Calculated properties

Q: What does HSE06 give for tetragonal FePt2 in I4_1/amd, tetragonal (in the ferromagnetic phase)?
A: The volume per atom is 14.5 A^3/atom.

Task: estimate the GGA-PBEsol result for monoclinic NiCu9 in Cm, monoclinic (uniaxial strain ∥ [001]: -2%).
Answer: volume per atom 11.2 A^3/atom

Q: What does HSE06 give for cubic Rb2UBr6 in Fm-3m, cubic (+4.5% isotropic strain within the (001) plane)?
A: The calculated band gap Eg is 2.93 eV.

Task: estimate the r²SCAN result for cubic Cr7Ge in Pm-3, cubic (-1% isotropic strain within the (111) plane).
Answer: volume per atom 11.5 A^3/atom

Q: What does rSCAN give for rhombohedral Ca2AuO2Cl in R-3m, rhombohedral (-2% isotropic strain within the (0001) plane) (remark: doubtful)?
A: The hole effective mass mh* harmonically averaged over directions is 0.810 m0.

Task: estimate the GGA-PBEsol result for orthorhombic lithium orthotantalate in Pmma, orthorhombic.
Answer: energy relative to the ordered Pmn21 structure 114.1 meV/atom

Task: estimate the v2-sregTM result for tetragonal Mn2AlAu in P4/mmm, tetragonal.
Answer: net magnetic moment μ 1.49 μB/atom

Task: estimate the r²SCAN result for cubic Nb7Ni in Im-3m, cubic (cell parameters taken from V7Ni).
Answer: density of states N(E) averaged over approximately EF ± 0.2 eV 0.689 states/eV per atom, G_VRH 139.2 GPa, aggregate Young's modulus Y (VRH) 379.9 GPa, C11 662.5 GPa, C12 369.3 GPa and C44 134.5 GPa